According to dielectric-dependent range-separated hybrid r2SCAN, Sb adatom on a freestanding 2H-MoSe2 monolayer has a most stable charge with Fermi level in mid gap of 0.00 e, a highest stable charge of 1 e and a lowest stable charge of -1 e. According to r2SCAN+rVV10, H interstitial impurity inside a free-standing trigonal-prismatic (2H) WS2 monolayer has a most stable charge with Fermi level in mid gap of 1 e. At the HSE06 hybrid DFT level, substrate-free 1L 1T-SnS2 containing an intralayer Fe interstitial (remark: a further charge may be stable) shows a most stable charge with Fermi level in mid gap of 1 e, a highest stable charge of 1 e and a lowest stable charge of 0.00 e. At the HSE06 hybrid DFT level, nickel atom replacing selenium in a free-standing 2H-WSe2 monolayer shows a most stable charge with Fermi level in mid gap of 0.00 e, a highest stable charge of 1 e and a lowest stable charge of -1 e. According to rev-vdW-DF2, the S_Mo defect in freestanding single-layer 2H-MoS2 at +2% biaxial strain has a most stable charge with Fermi level in mid gap of 0.00 e. According to r2SCAN+rVV10, the (CH)_Se substitutional defect in an isolated InSe monolayer has a most stable charge with Fermi level in mid gap of -1 e. At the r2SCAN+rVV10 level, tungsten atom replacing molybdenum in a free-standing 2H-MoTe2 monolayer shows a most stable charge with Fermi level in mid gap of 0.00 e. At the r2SCAN+rVV10 level, a single Mo atom adsorbed on the S side of free-standing 2H Janus MoSSe monolayer shows a most stable charge with Fermi level in mid gap of 1 e. At the rev-vdW-DF2 level, Mn-for-Zr substitution in a freestanding 1T-phase ZrS2 monolayer shows a most stable charge with Fermi level in mid gap of 0.00 e. According to HSE06 hybrid DFT, N-for-S substitution in a freestanding 1T-phase HfS2 monolayer has a most stable charge with Fermi level in mid gap of -1 e, a highest stable charge of 1 e and a lowest stable charge of -1 e.